According to r²SCAN, an O atom (bonded to 3 In; 2.55 Å from the defect) at interstitial H (charge -1; as a hydroxyl; nearest metals In at 2.4 Å, In at 2.5 Å, In at 2.6 Å, Ga at 2.9 Å and In at 2.9 Å) in In-Ga-O in the amorphous phase (In:Ga at. ratio 3:1) (remark: such values missed their lab check; a learned potential made the glass; it may ionize in a larger cell; metals trap two of the electrons, and in HSE06 such forms are almost never as stable as charge +1) has a C_Q(¹⁷O) of 5.35 MHz and an electric-field-gradient (EFG) asymmetry η of 0.33. According to r2SCAN on r2SCAN+rVV10 geometries, a t-ZrO2 (100) slab in vacuum (P42/nmc, 8 cation layers) (indexed on a 3.6 × 3.6 × 5.2 Å cell, with 3 HF taken up on each face per 37 Å² cell) (remark: not checked against measurements) has an E_rel of the parent crystal (reference: bulk monoclinic P21/c) of 79.8 meV per cation. According to CCSD(T)//ωB97X-D3(BJ), Al(CH3)3 + Si2H6 → AlH(CH3)2 + CH3SiH2SiH3 (gas-phase ligand exchange) (remark: not checked against measurements) has an enthalpic barrier at 298 K from infinitely separated reactants along the singlet reaction path of 90.5 kJ mol⁻¹. At the PBEsol level, B4 Ir3 Sc1 in P63/m, hexagonal (r2SCAN structure) shows a ballistic conductance per unit area across the (0001) plane of 0.169 ×10¹⁵ S/m², a ballistic conductance per unit area across the (10-10) plane of 0.128 ×10¹⁵ S/m², a ballistic conductance per unit area across the (11-20) plane of 0.127 ×10¹⁵ S/m² and a ballistic conductance per unit area across the (10-11) plane of 0.159 ×10¹⁵ S/m². At the rev-vdW-DF2 level, niobium phosphide in I41md, tetragonal shows a highest phonon wavenumber, LO-TO splitting not included of 416 cm^-1, a phonon zero-point energy of 0.050 eV/atom and a vibrational contribution to the molar entropy at 298 K, per mole of formula units of 43.8 J/(mol K). According to r²SCAN, Pca21-phase ZrO2 with Si on 6.25% of cation sites, the Si dopants taking adjacent cation planes normal to the polar phase's c axis in succession (stress-free, Zr30Si2O64 cell, single domain, axis 1 the long one and 3 along the polarization as counted from fluorite) (remark: not checked against measurements) has a 33 component of the piezoelectric strain tensor d of -2.1 pm/V, a 31 component of the piezoelectric strain tensor d of -5.2 pm/V, a 32 component of the piezoelectric strain tensor d of -3.7 pm/V, a 15 component of the piezoelectric strain tensor d of -7.0 pm/V, a 24 component of the piezoelectric strain tensor d of 10.2 pm/V and a piezoelectric strain coefficient d33,f of a laterally clamped film, along c of -4.47 pm/V. At the r2SCAN-D4//ωB97X-D3(BJ) level, the gas-phase dissociative electron attachment e⁻ + IrF3(OH) → IrF2(OH)⁻ + F (remark: not checked against measurements) shows a thermodynamic threshold energy at 0 K of 1.83 eV. According to LAK on r2SCAN geometries, an O atom (bonded to 1 In, 1 Ga and 1 Zn; 3.63 Å from the defect) at an O vacancy (charge +2; the missing O was bonded to 1 Ga and 3 Zn; nearest metals Zn at 1.8 Å, Ga at 2.0 Å, Zn at 2.8 Å, Zn at 2.8 Å and In at 3.5 Å) in low-density a-InGaZnO4 model with ρ = 5.24 g·cm⁻³ (remark: such values missed their lab check; a learned potential made the glass; includes a lasting rearrangement of the glass) has a C_Q(¹⁷O) of 4.57 MHz.